Computed values

Calculations on an isolated neutral Ar–Pb atom pair (lowest-lying state found, unrestricted orbitals) with scalar-relativistic LDA (remark: unlike r2SCAN's) yield a number of unpaired electrons (n_α − n_β) at r = 0.5 Å of 2 and a number of unpaired electrons (n_α − n_β) at r = 0.6 Å of 2.
Calculations on dissociative electron attachment to gas-phase TaF(OH) yielding F⁻ and Ta(OH) with PBE0-D3(BJ)//ωB97X-D3(BJ) (remark: not checked against measurements; a ground state's spin is unsure) yield a thermochemical onset at 0 K of 3.55 eV.
Calculations on Sb on Ge's site in diamond-cubic Ge (Fd-3m) (at the measured lattice, charge +1, atom: Ge with 3 Ge at 2.44 to 2.45 Å and 1 Sb at 2.62 Å, 2.6 Å from the defect) with DFT-r2SCAN yield a net Bader charge on Ge in the ground state of 0.00 e and a Δq_Bader(Ge) relative to the pristine bulk of 0.00 e.
Calculations on Si on Al's site at the coherent twin boundary on (111) in Al (Fm-3m) with r2SCAN (VASP) yield a V_rel (far from the fault) of -2.5 Å3.
Calculations on the bare bixbyite Sc2O3(111) surface (1.67 nm² surface cell) with r2SCAN+rVV10 yield a slab VBM vs. vacuum of -6.40 eV and an E_CBM − E_vac of the slab of -2.27 eV.
Calculations on the reaction of adsorbed HI with adsorbed O to give adsorbed OH and adsorbed I on the (110) surface of CoAl terminated by both Al and Co with rev-vdW-DF2 (remark: this method missed its lab check; no saddle was found on the path) yield an energy of the highest point on the proposed path relative to the reactants adsorbed separately of 0.09 eV.
With r2SCAN+rVV10, we obtain for the monoclinic P21/c phase of ZrO2 with 6.25% substitutional Mo on the cation sublattice, compensated by vacancies on 3.12% of the same sublattice (zero external stress, random alloy modelled by one Zr29Mo2O64 SQS) an average Bader charge of Mo of 2.83 e, an average Bader charge of Zr of 2.68 e and an average Bader charge of O of -1.30 e.
Calculations on a free-standing (100) slab of monoclinic (P21/c) HfO2 with 6 cation layers (+1.5% equibiaxial strain, adsorbate-free) with r2SCAN+rVV10 (remark: not checked against measurements) yield a mean cation Bader charge Q_B in cation layer 1 from the surface, averaged over the upper and lower faces of 2.57 e, a mean cation Bader charge Q_B in cation layer 2 from the surface, averaged over the upper and lower faces of 2.64 e and a mean cation Bader charge Q_B in cation layer 3 from the surface, averaged over the upper and lower faces of 2.65 e.
With DD-PBE0 on HSE06 geometries, we obtain for a substitutional Ge impurity at the Ga site paired with a Ga monovacancy (Ge_Ga–V_Ga) in monoclinic gallium sesquioxide (charge -1, spin 1/2, on the Ga site with 4 O at a mean 1.84 Å and the Ga site with 4 O at a mean 1.84 Å, about Cs symmetry, nucleus: Ga with 6 O at 1.91 to 2.05 Å, 2.05 Å from the atom with the most spin, mean of 2 alike) (remark: this charge is never the stable one; the isotropic part lacks core polarization) a ⁶⁹Ga isotropic hyperfine coupling of -83.8 MHz and a ⁶⁹Ga anisotropic hyperfine parameter b (A∥ = a + 2b) of 1.33 MHz.
With optB88-vdW//rev-vdW-DF2, we obtain for the reaction Ir(cod)Cp(g) → Ir(s) + 35/4 C(s) + 17/4 CH4(g) (cod: 1,5-cyclooctadiene) (remark: this method missed its lab check, putting depositions too far uphill) a reaction energy without zero-point or thermal corrections of -5.90 eV, a free energy change of the reaction at 200 °C, 1 bar of each gas of -8.20 eV, a free energy change of the reaction at 300 °C, 1 bar of each gas of -8.63 eV and a free energy change of the reaction at 400 °C, 1 bar of each gas of -9.05 eV.
With r2SCAN ΔSCF on r2SCAN+rVV10 geometries, we obtain for a Si atom (bonded to 3 H, and to 2 Ni of the surface; one of 2 alike) of intact adsorbed Si2H6 on clean NiSi(010) surface (indexed in Pnma with b as the shortest axis) (adsorbate coverage of 0.89 per nm²) (remark: not checked against measurements; the thin slab distorts; the surface is metastable, as it has a lower form; at best metastable, as a reacted form is lower) a Si 2p3/2 binding energy shift with respect to Si bound to 3 H and another Si in gaseous Si2H6 (adsorbate-free surface's work function added) of -2.00 eV, an initial-state part of the Si 2p3/2 XPS chemical shift relative to silicon with 3 H and one Si as bonded neighbors in Si2H6 vapor (work function of the surface before adsorption added) of 0.87 eV and a Si 2p3/2 binding-energy shift due to final-state screening (relative to Si with bonds to 3 H and Si in Si2H6 vapour, after adding the adsorbate-free surface's work function) of -2.87 eV.
With B2GP-PLYP-D3(BJ)//ωB97X-D3(BJ), we obtain for Cl atom loss from gaseous SnClI3 to form SnI3 (remark: not checked against measurements) a bond cleavage energy at 0 K of 3.32 eV.
Calculations on trigonal In3Pd2 (P-3m1) with r2SCAN+SOC + Boltzmann transport (remark: the same calculation in r2SCAN missed its lab check) yield an a-axis phonon-limited resistivity at 295 K of 7.81 μΩ cm, a c-axis phonon-limited resistivity at 295 K of 12.0 μΩ cm and a direction-averaged phonon-limited resistivity at 295 K of 8.84 μΩ cm.
With transition-state theory on HSE06-D3(BJ)//r2SCAN+rVV10 with a CCSD(T) cluster correction, we obtain for the reaction PH3(g) → PH2* + H* (dissociative adsorption) at two bonded surface atoms (bare Si and bare Si) on H/Si(110) surface, H-covered everywhere but the reaction site (1.25 nm² surface cell) (remark: r2SCAN+rVV10 missed its lab check on barriers) a log₁₀ of the first-order rate constant for reaction from the adsorbed state, in s⁻¹, at 800 °C of 9.5 and a log₁₀ of the first-order rate constant for reaction from the adsorbed state, in s⁻¹, at 1000 °C of 10.0.
Calculations on the gas-phase reaction BMe(OH)2 → BMe(OH) + OH with a collision-limit estimate on PBE0-D3(BJ) (remark: not checked against measurements) yield an upper-bound log10 k(p→∞) at 200 °C, with k in s⁻¹ of -47.5, an upper-bound log10 k(p→∞) at 300 °C, with k in s⁻¹ of -36.0 and an upper-bound log10 k(p→∞) at 400 °C, with k in s⁻¹ of -27.9.
With RPBE//r2SCAN+rVV10, we obtain for the etch step *CoI + *I → CoI2(g) (the Co is an adatom, and takes I from the terrace) on Co(0001) with 1.2 I/nm² on the terrace (0.84 nm² surface cell) (remark: not checked against measurements; the open-shell product is less sure) an E_rxn to the isolated products of 2.39 eV, an energy of the desorbed gaseous product relative to its adsorbed state of 2.38 eV and an E_des of the product from its lowest-energy adsorbed state found of 2.51 eV.